Simulation summary

Q: What does ωB97X-D3(BJ) give for the gas-phase abstraction Co(EtCp)2 + CH3 → Co(cyclo[C(CH2CH2)CHCHCHCH])(EtCp) + CH4?
A: The new C–H bond length in the second product is 1.10 angstrom, the Mayer bond order (MBO) of the newly formed C–H bond in the second product is 1.00 and the Hirshfeld atomic charge of C in the second reaction product is -0.17 e.

Task: estimate the ωB97X-D3(BJ) result for the gas-phase abstraction Ru(EtCp)(dmpd) + F → Ru(CH3C(CH2)CHC(CH2)CH2)(EtCp) + HF (dmpd: 2,4-dimethylpentadienyl).
Answer: first reactant's reacting C–H bond length 1.10 angstrom, Mayer bond order of the first reactant's reacting carbon–hydrogen bond 0.96, q_Hirshfeld(Ru) in the first reactant 0.34 e and net atomic charge on the first reactant's reaction-site C from Hirshfeld population analysis -0.11 e